{"formula": "orthorhombic magnesium zinc oxide (MgZn₂O₃)", "sg": "Imm2, No. 44", "case": "-2.4% uniaxial strain along [001]", "xc": "GGA-PBEsol", "longest O–neighbour distance in the first coordination sphere [angstrom]": 1.979, "mean transverse strain ε_trans [%]": 1.037}
{"formula": "monoclinic hafnium zirconium titanium oxide (HfZr₂TiO₈)", "sg": "Pm, No. 6", "case": "+1% uniaxial strain along [001]", "xc": "GGA-PBEsol", "longest O–neighbour distance in the first coordination sphere [angstrom]": 2.172, "mean transverse strain ε_trans [%]": -0.423}
{"formula": "monoclinic NbLaO₄", "case": "+3% biaxial strain in the (001) plane", "xc": "GGA-PBEsol", "longest O–neighbour distance in the first coordination sphere [angstrom]": 1.885, "out-of-plane strain normal to (001) [%]": -2.750}
{"formula": "orthorhombic thallium bismuth molybdenum oxide (TlBiMo₂O₆)", "sg": "Pmm2, No. 25", "case": "+1.5% biaxial strain in the (100) plane", "xc": "r2SCAN+rVV10", "longest O–neighbour distance in the first coordination sphere [angstrom]": 2.237, "out-of-plane strain normal to (100) [%]": -1.265}
{"formula": "orthorhombic ordered W₀.₅Mo₀.₅O₃", "sg": "Pmn2₁, No. 31", "xc": "r2SCAN+rVV10", "longest O–neighbour distance in the first coordination sphere [angstrom]": 2.045}
{"formula": "LaB3O6", "sg": "C2/c", "case": "+2.4% biaxial strain in the (001) plane", "xc": "GGA-PBEsol", "longest O–neighbour distance in the first coordination sphere [angstrom]": 1.491, "out-of-plane strain normal to (001) [%]": -2.342}
{"formula": "perovskite-type NbRbO₃", "sg": "Amm2, No. 38", "case": "-3% biaxial strain in the (001) plane", "xc": "GGA-PBEsol", "longest O–neighbour distance in the first coordination sphere [angstrom]": 1.954, "out-of-plane strain normal to (001) [%]": 2.155}
{"formula": "VO2(B)", "sg": "C2/m", "case": "-3% uniaxial strain along [100]", "xc": "GGA-PBEsol", "longest O–neighbour distance in the first coordination sphere [angstrom]": 2.327, "mean transverse strain ε_trans [%]": 1.050}
{"formula": "orthorhombic titanium vanadium oxide (TiVO₄)", "sg": "Cmmm, No. 65", "xc": "GGA-PBE", "longest O–neighbour distance in the first coordination sphere [angstrom]": 2.022}
{"formula": "monoclinic ordered Zr₀.₅Ti₀.₅O₂", "sg": "Cm, No. 8", "case": "+2% biaxial strain in the (001) plane", "xc": "GGA-PBEsol", "longest O–neighbour distance in the first coordination sphere [angstrom]": 2.451, "out-of-plane strain normal to (001) [%]": -1.670}
{"formula": "monoclinic ZrHfBaCaO₆", "sg": "Pm, No. 6", "case": "+3% uniaxial strain along [100]", "xc": "r²SCAN", "longest O–neighbour distance in the first coordination sphere [angstrom]": 2.278, "mean transverse strain ε_trans [%]": -0.605}
{"formula": "SnWO5", "sg": "Pmma", "case": "-0.8% biaxial strain in the (001) plane", "xc": "rev-vdW-DF2", "longest O–neighbour distance in the first coordination sphere [angstrom]": 2.168, "out-of-plane strain normal to (001) [%]": 1.871}
{"formula": "monoclinic chromium platinum cobalt oxide (CrPt₂CoO₄)", "sg": "C2/m, No. 12", "case": "-0.75% biaxial strain in the (001) plane", "xc": "GGA-PBEsol", "longest O–neighbour distance in the first coordination sphere [angstrom]": 1.988, "out-of-plane strain normal to (001) [%]": 0.879}
{"formula": "orthorhombic Si₂N₂O", "sg": "Cmc2₁, No. 36", "case": "-1.2% biaxial strain in the (010) plane", "xc": "GGA-PBEsol", "longest O–neighbour distance in the first coordination sphere [angstrom]": 1.628, "out-of-plane strain normal to (010) [%]": 0.542}
{"formula": "HfNb3O8", "sg": "Immm", "case": "-2% biaxial strain in the (001) plane", "xc": "GGA-PBE", "longest O–neighbour distance in the first coordination sphere [angstrom]": 2.122, "out-of-plane strain normal to (001) [%]": 1.031}
{"formula": "monoclinic tantalum vanadium oxide (TaVO₅)", "sg": "Pm, No. 6", "case": "at 4.5 GPa", "xc": "GGA-PBEsol", "longest O–neighbour distance in the first coordination sphere [angstrom]": 2.080, "volumetric strain [%]": -4.589}
{"formula": "MoFeCa₂O₆ double perovskite", "case": "-3% biaxial strain in the (010) plane", "xc": "GGA-PBEsol", "remark": "doubtful", "longest O–neighbour distance in the first coordination sphere [angstrom]": 1.943, "out-of-plane strain normal to (010) [%]": 2.958}
{"formula": "monoclinic ordered Hf₀.₅Ti₀.₅O₂", "sg": "Pc, No. 7", "case": "-0.5% biaxial strain in the (001) plane", "xc": "GGA-PBE", "longest O–neighbour distance in the first coordination sphere [angstrom]": 2.180, "out-of-plane strain normal to (001) [%]": 0.492}
{"formula": "orthorhombic magnesium zinc oxide (Mg₄Zn₃O₇)", "sg": "Imm2, No. 44", "xc": "GGA-PBE", "longest O–neighbour distance in the first coordination sphere [angstrom]": 2.180}
{"formula": "orthorhombic ruthenium niobium oxide (RuNbO₄)", "sg": "Cmmm, No. 65", "case": "+0.8% uniaxial strain along [100]", "xc": "GGA-PBE", "longest O–neighbour distance in the first coordination sphere [angstrom]": 2.045, "mean transverse strain ε_trans [%]": -0.169}
{"formula": "monoclinic niobium titanium oxide (NbTi₅O₁₂)", "sg": "C2/m, No. 12", "case": "-2.4% biaxial strain in the (001) plane", "xc": "GGA-PBEsol", "longest O–neighbour distance in the first coordination sphere [angstrom]": 2.008, "out-of-plane strain normal to (001) [%]": 1.758}
{"formula": "monoclinic lead ruthenium oxide (PbRu₃O₈)", "sg": "C2/m, No. 12", "case": "-3% uniaxial strain along [001]", "xc": "GGA-PBEsol", "longest O–neighbour distance in the first coordination sphere [angstrom]": 2.349, "mean transverse strain ε_trans [%]": 1.344}
{"formula": "BaSrZrTiO6", "sg": "Pmm2", "case": "-1.6% uniaxial strain along [001]", "xc": "GGA-PBEsol", "longest O–neighbour distance in the first coordination sphere [angstrom]": 2.069, "mean transverse strain ε_trans [%]": 0.436}
{"formula": "orthorhombic SiTeO₄", "sg": "Cmmm, No. 65", "case": "at 20 GPa", "xc": "GGA-PBE", "longest O–neighbour distance in the first coordination sphere [angstrom]": 1.831, "volumetric strain [%]": -8.447}